DFT results

BaBi2O4 [R-3m], sheet, 1 layer; r2SCAN+rVV10 (remark: doubtful: it includes the strain energy of another functional's geometry); formation energy from the elements: -1.78 eV per atom
Sc4CSeS2 [I4/mmm, no. 139]; r²SCAN; volume: 17.3 Å³ per atom